| Formula | Space group | System | Method | Remark | Result |
|---|---|---|---|---|---|
| RuCp2 adsorbed on a free monolayer of MoSe2 | - | undissociated, 0.66 molecules/nm² | r2SCAN+rVV10 | not checked against measurements | adsorption energy (negative if bound) -0.47 eV |
| aqueous oxidation of the Si-P bond of Si(OH)3-PH2 (a cluster model of phosphorus-doped silicon) by HO2⁻ | - | reactants plus 3 explicit H2O, etchant conc. 1 M, multistep oxidative route | ωB97M-V/SMD//B3LYP-D4 | this method missed its lab check | E_elec(PC) rel. to isolated reactants -488.3 kJ/mol |
| a single Rh adatom at an A step (with a square microfacet) of Al(111) | - | - | PBEsol | the same calculation in r2SCAN+rVV10 missed its lab check on metal adatoms; the adatom is metastable, as it's lower once it enters or rearranges the surface | adsorption energy at the base of the step, with respect to an isolated atom (negative means binding) -7.721 eV |
| hafnium zirconate | Pc | complex formed by Ga substituting for Hf and W substituting for Hf, polar orthorhombic phase, Hf and Zr in alternate (001) planes, charge -1, spin 1, about C1 symmetry, nucleus: Zr with 7 O at 2.02 to 2.31 Å, 3.41 Å from the atom with the most spin | DD-PBE0 on HSE06 geometries | not checked against measurements | quadrupole interaction constant eQV_zz/h for zirconium-91 -25.4 MHz |
| cubic titanium(III) nitride | Fm-3m | diffusion of interstitial Nb | r2SCAN | - | QTAIM charge of Nb in the ground-state configuration 1.79 e; magnetic moment of the niobium atom in the minimum-energy configuration 0 Bohr magnetons; ΔV_rel (ground state) 23.8 Å³; shortest Nb-N distance in the lowest-energy state 2.17 Å |
| amorphous oxide of In and Ga in the atomic ratio 1:2 | - | O atom (neighbours Ga at 1.82 Å (which has 4 O), Ga at 1.83 Å (4 O), In at 2.55 Å (5 O); 2.4 Å from the defect) at interstitial H (charge -1; as H on metal; nearest metals Ga at 1.8 Å, In at 2.0 Å, In at 2.1 Å, Ga at 3.0 Å and Ga at 3.6 Å) | HSE06 ΔSCF on r2SCAN geometries | not checked against measurements; a learned potential made the glass; usually not the lowest form at this charge; without the cell's charged background, about 0.2 eV higher per unit of positive charge | oxygen 1s core-level binding energy minus its mean value in the film without defects -0.48 eV |
| O-vacancy defect near the interface between SiO2 and Si(110) | - | a-SiO2, 5.1 Å from interface 1, 2-Si-bonded site, EF at Si VBM, chemical potential from the O2 molecule | HSE06 | one site in one model; not checked against measurements | ΔHf (q = 0) 5.45 eV |
| pristine α-Al2O3(0001) | - | F atom (bonded to C; one of 2 alike) of intact adsorbed CF2, adsorbed at a surface density of 0.73 × 10¹⁴ per cm² | r2SCAN on r2SCAN+rVV10 geometries | at best metastable, as a reacted form is lower; less sure, as electrons probably drifted into a level that the hole pulls down | q_Bader(F) with the core hole (hole charge included) 0.05 e; increase in the adsorbate's Bader electron population with the core hole (an overestimate of the charge transfer) 0.36 |
| cubic diamond (carbon) | - | Al–vacancy pair, paramagnetic S = 1/2 center, net charge -2, roughly C2h geometry | HSE06 | - | total spin population on the Al atoms 0.02 electrons; total spin population on the C atoms 0.98 electrons |
| bare MgO(100) surface | - | ligand transfer O* + SOBr2 → O-SOBr* + Br*, which hands Br to a top Mg atom (originally bonded to 5 O), simulation cell with a 1.41 nm² cross-section parallel to the surface | transition-state theory on RPBE//r2SCAN+rVV10 | not checked against measurements; the ligand ends on another atom | log10 of the pseudo-first-order rate constant in s⁻¹ per free site, from the gas at 1 Torr and 350 °C -2.2; log10 of the surface reaction rate constant in s⁻¹ at 150 °C, from the adsorbed state 6.7; log10 of the surface reaction rate constant in s⁻¹ at 250 °C, from the adsorbed state 7.8; log10 of the surface reaction rate constant in s⁻¹ at 350 °C, from the adsorbed state 8.6 |
| 4H-carborundum | - | complex formed by F substituting for C and Sc substituting for Si, 4H polytype, charge +1, spin 1/2, on the hexagonal site of C and the quasi-cubic site of Si, about Cs symmetry, nucleus: Si with 3 C at 1.85 to 1.86 Å, with the most spin | r2SCAN on HSE06 geometries | - | Voronoi atomic spin population ρ 0.437 electrons |
| amorphous phase of In-Ga-Zn-O with 1:3:6 cation stoichiometry | - | O atom (of a hydroxyl; neighbours Ga at 1.86 Å (which has 4 O), Zn at 1.97 Å (4 O); H at 1.018 Å; 1.02 Å from the defect) at interstitial H (charge +1; as a hydroxyl; nearest metals Ga at 2.2 Å, Zn at 2.3 Å, Zn at 2.3 Å, Zn at 2.7 Å and Zn at 2.8 Å) | r2SCAN with half a core hole | such values missed their lab check; a learned potential made the glass; includes a lasting rearrangement of the glass | O K-edge XANES onset shift (same atom, with defect minus without) 1.76 eV; defect-induced shift of the same atom's O K-edge absorption centroid 1.48 eV |
| zircon-type hafnium(IV) silicate | - | complex formed by P substituting for Si and a Si-site vacancy, charge 0, spin 1/2, about C1 symmetry, nucleus: Hf with 8 O at 1.94 to 2.39 Å, 4.29 Å from the atom with the most spin | PBEsol on HSE06 geometries | - | Voronoi atomic spin population ρ 0.004 electrons |
| α-cristobalite SiO2(101) with 4.9 single silanols per nm² | - | etch step (*O)2(*S)SiF + HF(g) + NH3(g) → (*O)2SiF2 + *SH + NH3(g) (HF breaking the Si-S back bond, with NH3 as the proton's relay; S in place of one of the site's O neighbours), 1.63 nm² cell | HSE06-D3(BJ)//r2SCAN+rVV10 with a CCSD(T) cluster correction | not checked against measurements; a proton is already shared or passed in the adsorbed state | simultaneous adsorption energy of both reactant molecules (below zero when bound) -1.45 eV |
| InGaZnO4 in the amorphous state | - | Zn atom (with a share of the trapped electrons; neighbours O at 2.03, 2.04 and 2.07 Å; nearest metal In at 2.64 Å; 5.49 Å from the defect) at interstitial H (charge -1; as a hydroxyl; nearest metals Ga at 2.6 Å, Ga at 2.7 Å, In at 2.9 Å, Ga at 3.0 Å and Ga at 3.4 Å) | r2SCAN | such values missed their lab check; a learned potential made the glass; metals trap two of the electrons, and in HSE06 such forms are almost never as stable as charge +1; includes a lasting rearrangement of the glass | ⁶⁷Zn quadrupolar coupling constant C_Q 19.9 MHz; quadrupolar asymmetry 0.43 |
| the reaction CH3CH2I* → C2H5* + I* on Ir(111) precovered with 1.9 (Cp) per nm² | - | 1.61 nm² cell | r2SCAN+rVV10//rev-vdW-DF2 | not checked against measurements; the layer has a lower arrangement that the search missed | energy of reaction with all species adsorbed separately -1.56 eV |
| fluorinated wurtzite ZnO(10-10) with 11.9 F per nm² | - | Cl atom (in Cl3Ti; bonded to Ti, and to 2 Zn of the surface) of reacted TiCl4 (split into Cl3Ti (on F, O and Zn) and Cl (on Zn)), adsorbed at a surface density of 0.75 × 10¹⁴ per cm² | r2SCAN+rVV10 | the surface is metastable, as it has a lower form; other products may be lower | d(Cl–Ti) 2.61 Å; shortest Cl–Zn bond length to the surface 2.35 Å; largest Cl(adsorbate)–Zn(surface) bond distance 2.47 Å; vertical position with respect to the top non-H surface atom prior to adsorption 0.4 Å |
| CH3CH2CH3* → CH3CH2CH2* + H* on Al/Cu-terminated θ-CuAl2(101) | - | - | harmonic transition-state theory on RPBE//rev-vdW-DF2 | - | log₁₀(k_−1/s⁻¹), reverse step, per site with θ = 1 for each reacting adsorbate, T = 300 °C 0.4; log10 of the reaction probability per gas-surface collision at 300 °C -19.7 |
| *CH3CCHC(CH3)O → *CH3CCHCCH3 + *O on the Co/Si-terminated CoSi2(110) facet | - | - | harmonic transition-state theory on rev-vdW-DF2 | this method missed its lab check on barriers | log10(kf/s⁻¹) at 200 °C 6.8; log10(kf/s⁻¹) at 300 °C 7.8; log10(kf/s⁻¹) at 400 °C 8.6; log₁₀(k_−1/s⁻¹), reverse step, per site with θ = 1 for each reacting adsorbate, T = 300 °C -6.0 |
| amorphous oxide of In and Ga in the atomic ratio 1:1 | - | In atom (bonded to 5 O; 2.06 Å from the defect) at an O vacancy (charge +2; the missing O was bonded to 1 In and 2 Ga; nearest metals Ga at 1.7 Å, Ga at 1.8 Å, In at 2.1 Å, Ga at 2.9 Å and Ga at 3.2 Å) | r2SCAN | such values missed their lab check, which had only other elements; a learned potential made the glass; includes a lasting rearrangement of the glass | ¹¹⁵In quadrupolar coupling constant C_Q -307 MHz; quadrupolar asymmetry 0.72 |
| the reaction H2O* → OH* + H* on Ru(0001) precovered with 1.3 hfac per nm² | - | 1.59 nm² cell, hfac: hexafluoroacetylacetonate | r2SCAN+rVV10//rev-vdW-DF2 | the same calculation in rev-vdW-DF2 missed its lab check on clean surfaces' barriers; the barrier may be too high, as the path starts above the reactants' lowest state | energy barrier for the surface reaction from the adsorbed initial state 1.44 eV; reverse barrier height, Eb,rev, from products at infinite separation on the surface 1.58 eV |
| bixbyite yttrium(III) oxide | - | complex formed by N substituting for O and an Y-site vacancy, charge 0, C1 symmetry, atom: the defect's N, with 1 O and 2 Y as neighbours | r2SCAN | - | maximum eigenvalue of the atom's 3×3 on-site Hessian block (all other atoms frozen) 58.4 eV/Å²; on-site IFC (intermediate axis, other atoms fixed) 2.25 eV/Å²; on-site force constant along the softest direction (all other atoms fixed) 1.59 eV/Å² |
| amorphous In-Ga-Zn oxide (In:Ga:Zn = 1:1:2) | - | O atom (neighbours Zn at 1.83 Å (which has 4 O), Zn at 1.90 Å (4 O), In at 2.04 Å (5 O)), defect-free, quenched sample 6, 1 eV broadening, energy scale calibrated to ZnO's measured peak | r2SCAN with a full core hole | not checked against measurements; a learned potential made the glass | O K-edge XANES peak height (absolute cross section, peak 1 of 2) 1.19 Mb; σ_peak (O K-edge, 2nd of 2 peaks) 0.40 Mb |
| amorphous phase of In-Ga-Zn-O with 3:2:1 cation stoichiometry | - | O atom (bonded to 3 Ga; 3.33 Å from the defect) at an O vacancy (charge +2; the missing O was bonded to 2 In, 1 Ga and 1 Zn; nearest metals In at 2.3 Å, In at 2.3 Å, Ga at 2.3 Å, Zn at 2.4 Å and Ga at 3.6 Å) | HSE06 on r2SCAN geometries | such values missed their lab check; a learned potential made the glass; includes a lasting rearrangement of the glass | ¹⁷O C_Q 5.07 MHz |